HSE06 predicts that Hf3Si (111) in Pm-3m (7.3 Å thin film) (remark: doubtful: it includes the strain energy of another functional's geometry) has a surface energy σ of 1.76 J m⁻².

r2SCAN gives YAu (100) in Cmcm (11.1 Å thin film) a surface energy σ of 1.20 J m⁻².

PBEsol gives HgZn4S2Te3 (11-20) in R3m (6.2 Å thin film) a surface energy σ of 0.23 J m⁻².

vdW-DF-cx gives Sr2IrO3 (100) in Immm (7.3 Å thin film) a surface energy σ of 1.53 J m⁻².

PBEsol gives Sc3IrGa2Al3 (10-10) in P-62m (17.2 Å thin film) a surface energy σ of 1.79 J m⁻².

SOGGA gives Ba2NiF6 (10-10) in P-3m1 (9.9 Å thin film) (remark: doubtful: it includes the strain energy of another functional's geometry) a surface energy σ of 0.62 J m⁻².

HSE06 predicts that GaAlAsSb (11-20) in R3m (10.4 Å thin film) (remark: doubtful: it includes the strain energy of another functional's geometry) has a surface energy σ of 0.58 J m⁻².

LDA gives Au3Cu2Zn3 (10-10) in P-62m (12.1 Å thin film) (remark: doubtful: it includes the strain energy of another functional's geometry) a surface energy σ of 1.75 J m⁻².

r2SCAN predicts that BaV2F6 (11-20) in P-31m (5.5 Å thin film) (remark: not the ground state) has a surface energy σ of 0.65 J m⁻².

HSE06 predicts that the (100) surface of CaLa2ThN4 in I4/mmm (5.1 Å film) has a surface energy σ of 0.58 J m⁻².

PBEsol predicts that FeSeS (010) in P2_1/c (5.5 Å thin film) has a surface energy σ of 1.32 J m⁻².

r2SCAN+SOC gives Mg3Ir2PdIn3 (10-10) in P-62m (19.9 Å thin film) a surface energy σ of 1.33 J m⁻².